First-principles data

MACE-MPA-0 (machine-learned potential) predicts that yttrium titanium oxide (Y3TiO6) [P-62m, #189] has an energy of formation of -3.41 eV per atom.